Calculations on potassium nickel oxide (K₂NiO₂) [I4/mmm] with PBE (remark: doubtful: it includes the strain energy of another functional's geometry) yield a ΔEf of -1.17 eV/atom. With r2SCAN, we obtain for Ga₄Al₄NP₇ [Cm] (remark: doubtful: it includes the strain energy of another functional's geometry) a ΔEf of -0.58 eV/atom. With revTPSS, we obtain for tin lead silicide (SnPbSi) [Cm] (remark: doubtful: it includes the strain energy of another functional's geometry) a ΔEf of 0.30 eV/atom. With vdW-DF-C09, we obtain for strontium niobium lead oxide (Sr₂NbPbO₆) [P4/mmm] a ΔEf of -2.62 eV/atom. Calculations on Ni₂PCl [P4mm] with rev-vdW-DF2 yield a ΔEf of -0.18 eV/atom. Calculations on lead zirconium titanium oxide (Pb₂ZrTiO₆) [Fm-3m] with r2SCAN yield a ΔEf of -2.64 eV/atom. Calculations on PbSi3Ge4 [Amm2] with PBEsol (remark: doubtful: it includes the strain energy of another functional's geometry) yield a ΔEf of 0.16 eV/atom. Calculations on potassium vanadium fluoride (K₂VF₆) [Cmcm] with PBE+U yield a ΔEf of -3.17 eV/atom. With SevenNet-l3i5 (machine-learned potential), we obtain for Ti3WCo8 [R3m] a ΔEf of -0.30 eV/atom. With LDA, we obtain for sodium yttrium nickel silicide (NaYNi₄Si₂) [P-6m2] (remark: doubtful: it includes the strain energy of another functional's geometry) a ΔEf of -0.47 eV/atom. Calculations on GeMoCSn [P3m1] with SevenNet-l3i5 (machine-learned potential) yield a ΔEf of 0.71 eV/atom. Calculations on LiBSTe [Pmm2] with LAK (remark: doubtful: it includes the strain energy of another functional's geometry) yield a ΔEf of -0.36 eV/atom.